Calculated properties

We ran revPBE on MgZnO2 (P3m1) (biaxially strained by +2% in the (0001) plane) and found that its hole conductivity effective mass (directional harmonic mean) is 0.750 m_e, its elastic strain energy is 5.038 meV per atom and its average in-plane normal stress (+ tensile, − compressive) is 2.884 GPa.
When Rb2LiVS4 (Fddd) (on the lattice of Cs2LiVS4) is calculated with PBEsol, the hole conductivity effective mass (directional harmonic mean) is 2.030 m_e.
We ran vdW-DF on YScIn2N4 (Fmmm) (+3% [010] uniaxial strain, lateral dimensions fixed) and found that its hole conductivity effective mass (directional harmonic mean) is 0.515 m_e, its elastic strain energy is 7.753 meV per atom and its uniaxial tensile stress (negative in compression) is 5.733 GPa.
We ran PBE on AlN and found that its hole conductivity effective mass (directional harmonic mean) is 0.658 m_e.
We ran PBE on LaScSi2O7 (C2) (remark: doubtful) and found that its hole conductivity effective mass (directional harmonic mean) is 2.073 m_e.
We ran PBE+D3(BJ) on KCuH2O2 (Pm) (remark: doubtful) and found that its hole conductivity effective mass (directional harmonic mean) is 3.565 m_e.
We ran PBE on CaMgTi2O6 (I-42m) and found that its hole conductivity effective mass (directional harmonic mean) is 0.900 m_e.
We ran r2SCAN+D3(BJ) on Mg3CdZn4O8 (Pm) (shear strain of +3% between the [001] and [010] directions) and found that its hole conductivity effective mass (directional harmonic mean) is 0.824 m_e.
We ran LDA on LaLuAl2O6 (Imm2) and found that its hole conductivity effective mass (directional harmonic mean) is 0.982 m_e.
We ran PBE on InAlS3 (P63/mmc) (remark: doubtful) and found that its hole conductivity effective mass (directional harmonic mean) is 0.750 m_e.
We ran PBE on monoclinic Li2ZrO3 (C2/c) (-0.5% biaxial strain in the (001) plane) (remark: doubtful) and found that its hole conductivity effective mass (directional harmonic mean) is 1.484 m_e.
We ran PBE on CsLiS2 (P3m1) and found that its hole conductivity effective mass (directional harmonic mean) is 2.085 m_e.
We ran PBE on Pb2ZrTiO6 (P4/mmm) (remark: doubtful) and found that its hole conductivity effective mass (directional harmonic mean) is 1.673 m_e.
When BaTiO3 (Amm2) (biaxially strained by +2.4% in the (001) plane) is calculated with LDA, the hole conductivity effective mass (directional harmonic mean) is 1.216 m_e.
We ran PBEsol on Mg5Zn2O7 (C2/m) (biaxially strained by -1.5% in the (100) plane) (remark: doubtful) and found that its hole conductivity effective mass (directional harmonic mean) is 1.056 m_e.
We ran PBE on Ge5Si9 (Cm) (shear strain of +3.6% between the [001] and [010] directions) and found that its hole conductivity effective mass (directional harmonic mean) is 0.171 m_e, its elastic strain energy is 5.612 meV per atom and its shear stress σ_s is 2.338 GPa.